Formula & System & Functional & Remark & Interatomic distance of the newly created Co-O bond in the reaction product [Å] \\
\hline
silanol-terminated SiO2(101) in the α-cristobalite structure, αOH = 4.9 OH/nm² (single silanols only) & reaction O-Co(C5H5)* + H2O2 → O-Co(OOH)* + CpH (co-reactant's ligand exchange; following O-H* + CoCp2 → O-Co(C5H5)* + CpH; the grafted Co is bonded to one O and one OH of the surface), 1.63 nm² slab cell & r2SCAN+rVV10 & the reference surface isn't in its lowest form; the reference surface relaxed to a lower form; the surface rearranged as it relaxed & 1.81 \\